DFT results

When the (105) face of Fe7Ni3 in No. 123 is calculated with DFT-r2SCAN, the work function is 4.8 eV. When the (100) surface of AgCdSb in F-43m is calculated with r2SCAN+rVV10, the work function is 4.7 eV.